Computed values

Q: What does PET-MAD-S 1.6 (machine-learned potential) give for VMo (Pm-3m)?
A: The formation energy is -0.14 eV/atom.